Compound; Space group; System; Functional; Remark; Lowest ω_opt(Γ) (< 0 if imaginary) [cm^-1]
CoMn₂Ge; No. 216; biaxially strained by -3% in the (001) plane; HSE06; doubtful: the run may have ended in a false, metastable or unconverged electronic or spin state; 146.5
GaIn₃Sc₃N₇; No. 160; biaxially strained by +0.5% in the (0001) plane; PBEsol; -; 65.01
HfCu3S4; P-43m; on the lattice of HfAg3S4; vdW-DF2; -; -72.82
L21 Co₂MnSi; -; -; PBEsol; -; 264.7
Ru₃NbTaTi; No. 99; -; MACE-MPA-0 (machine-learned potential); -; 61.78
Bi₂EuLi₃S₆; No. 12; -; r²SCAN; -; -166.4
WLiRbO₄; No. 82; -3.6% strain applied along the [001] axis; PBEsol; -; 77.91
AuCuBa₂; No. 194; -0.75% strain applied along the [1-100] axis; PBEsol; -; 11.95